| Compound | Space group | Functional | Result |
|---|---|---|---|
| H1 O5 S1 Tl1 | P1, No. 1 | r2SCAN shifted to the HSE06 gap | threshold energy for direct absorption of 1 per micrometer 3.62 eV; theoretical absorption onset relative to the band gap 0.48 eV; threshold energy for direct absorption of 10 per micrometer 4.39 eV; direct-transition absorption coefficient α(589 nm) 0.00 per μm; ideal solar cell efficiency for a 0.5 μm thick absorber with direct absorption only 0.9 % |
| ordered Hf0.5Zr0.5Mn2 | P6_3mc, No. 186 | DFT-r2SCAN | number of 5d electrons per hafnium atom in filled states 3.2; centre of gravity of the occupied Hf 5d states with respect to the Fermi energy -1.74 eV; number of 4d electrons per zirconium atom in filled states 3.3; centre of gravity of the occupied Zr 4d states with respect to the Fermi energy -1.72 eV; number of 3d electrons per manganese atom in filled states 5.6; centre of gravity of the occupied Mn 3d states with respect to the Fermi energy -2.75 eV |
| La2MnRh3Sn4 | P-4m2 | DFT-r2SCAN | mass density 8.31 g cm⁻³ |
| Hf2 N3 Y1 | P-3m1, No. 164 | DFT-HSE06 | theoretical band gap 0.00 eV |
| Ce1 Co1 H5 | Cmcm, No. 63 | DFT-r2SCAN | net magnetic moment μ 0.00 Bohr magnetons per atom |
| F6 Fr1 Ir1 | C2/m, No. 12 | DFT-r2SCAN | E_form -2.13 eV per atom |
| Ga1 O4 Sc1 Zn1 | R3m, No. 160 | DFT-r2SCAN | ΔE(VB1–VB2) 0.00 eV |
| Hf4MoIn3 | P4/mmm | DFT-r2SCAN | volume-normalised absorption cross-section of a small spherical particle in water over 400–700 nm 11 μm²/μm³; volume-normalised absorption cross-section of a small spherical particle in water over 700–1350 nm 4.1 μm²/μm³ |
| Al1 Ba2 Pu1 S5 | Cmc2_1, No. 36 | r2SCAN+rVV10 | closest Al–S contact distance 2.20 angstrom; closest Pu–S contact distance 2.68 angstrom; closest Ba–S contact distance 3.11 angstrom |
| TiCoRhAl | F-43m | DFT-r2SCAN | CIE L* 76; a* value -2; color parameter b* -3; C* value in CIELAB color space 4 |
| FePd5Au4 | P4/mmm | DFT-r2SCAN | principal EFG component Vzz at the Fe site 0.54 ×10²¹ V/m²; electric field gradient asymmetry η at the iron nucleus 0.00 |
| Kurrol's salt (NaPO3) | P2_1/c, No. 14 | DFT-HSE06 | theoretical band gap 7.28 eV |
| Ag5 Br4 F1 | R3m, No. 160 | r2SCAN+rVV10 | energy above hull (E_hull) 115 meV atom⁻¹; cohesive energy of the solid 2.73 eV per atom; mass density 5.50 g cm⁻³ |
| CeNi4PdH7 | F-43m | DFT-r2SCAN | interband part of Im ε(ω) at a photon energy of 3 eV 8.3; interband part of Im ε(ω) at a photon energy of 5 eV 4.3 |
| Al4 Cu3 Ga1 Sr2 | P-4m2, No. 115 | DFT-r2SCAN | unscreened Drude plasma energy 5.11 eV; minimum unscreened ħω_p over polarizations 3.67 eV; lowest plasmon excitation energy 12.81 eV; plasmonic FOM (−Re ε/Im ε) at 633 nm 0.33; total solar absorptance of an opaque surface 33 %; luminous transmittance of a 10 nm thick film 28 % |
| In3 Li1 Mg2 | Cmmm, No. 65 | DFT-r2SCAN | E_form -0.21 eV per atom |